DFT results

Y3Ca3N5 in P-1 / DFT (r2SCAN) / hole effective mass at 14° from [111] 0.57 m_0 / effective mass of holes at 24° to the bc-plane normal 3.8 m_0 / mh* along [01−1] 4.1 m_0
Mo11Nb4B20 in Immm / DFT (r2SCAN) / interband contribution to ε2 at 0.5 eV 86 / interband contribution to ε2 at 0.75 eV 77 / interband contribution to ε2 at 1 eV 58 / interband contribution to ε2 at 1.25 eV 45 / interband contribution to ε2 at 1.5 eV 37 / interband contribution to ε2 at 2 eV 20
Ni4Zr2HfAs4 in Pm / DFT (r2SCAN) / density of states at the Fermi energy including spin-orbit interaction 0.18 per eV per atom
Cd2KCsSb2 in P-3m1 / r²SCAN+rVV10 / cell volume per atom 36 A^3/atom
Ga3AgPt4Ca2 in P-4m2 / DFT (r2SCAN) / density of electronic states at εF 0.35 per eV per atom
CeLa3O4Cl4 in Pmm2 / r²SCAN+U / mean Bader atomic volume of lanthanum 19.0 Å^3 / mean Bader atomic volume of cerium 18.5 Å^3 / mean Bader atomic volume of oxygen 12.8 Å^3 / mean Bader atomic volume of chlorine 26.8 Å^3
Ir4Mg3Ge4 in Immm / DFT (r2SCAN) / interband contribution to ε2 at 3 eV 14 / interband contribution to ε2 at 5 eV 11
TbLiSe2 in R-3m / hybrid DFT (HSE06) (remark: 4f levels left out) / theoretical energy gap 2.3 eV
NiS2 (nickel disulphide) in Pnnm / DFT (r2SCAN) / B/G 1.46 / longitudinal sound velocity vL 6.44 km s⁻¹ / transverse acoustic velocity 3.85 km s⁻¹ / mean sound velocity vm 4.27 km s⁻¹ / Debye temperature 508 K / minimum lattice thermal conductivity 1.3 W/m-K
C14H9LaN2O10 in P-1 / r²SCAN+rVV10 shifted to the HSE06 gap / photon energy hν at the 1 per micron onset of direct absorption 3.54 eV / theoretical onset energy in excess of the band gap Eg 0.13 eV / photon energy hν at the 10 per micron onset of direct absorption 3.55 eV / linear absorption coefficient (direct transitions, 589 nm) 0.00 per μm / ideal solar cell efficiency η (thickness L = 0.5 μm, direct absorption) 1.1 %
Bi2Mg4FrSb in P4/mmm / r²SCAN+rVV10 / hole effective mass in the ab plane 0.78 m_0 / hole mass parallel to the c-axis 1.6 m_0
Li4CuOsO6 in C2 / DFT (r2SCAN) / n-type DOS effective mass 1.7 m_0 / electron effective density of states (Nc) at 300 K 5.7e+19 cm^-3 / energy of the next same-spin conduction band above the lowest conduction band 0.17 eV / energy distance to the bottom of the conduction band of opposite spin 0.60 eV / effective mass (holes) 5.4 m_0 / m*_DOS,h 4.8 m_0
C14H8Cd3N10S6 in P-1 / r²SCAN+rVV10 / electron occupation of the 1s subshell per hydrogen atom 0.6 / centroid of the occupied H 1s PDOS (E_VBM = 0) -6.24 eV / electron occupation of the 3p subshell per sulfur atom 4.4 / centroid of the occupied S 3p PDOS (E_VBM = 0) -2.07 eV
ZnCuZr6 in Pm-3 / DFT (r2SCAN) / Zr–Zr nearest-neighbor distance 2.71 Å / NN Zr–Cu separation 3.05 Å / NN Zr–Zn separation 3.06 Å
AlPd4Mn in C2/m / DFT (r2SCAN) / worst-axis resistivity scaling figure of merit ρ0 × λ 16.9 ×10⁻¹⁶ Ω m²
InIr2Ca2 in C2/c / DFT (r2SCAN) / real permittivity ε′ at 633 nm 5.7 / absorptive part ε2 of the complex permittivity for 633 nm light 16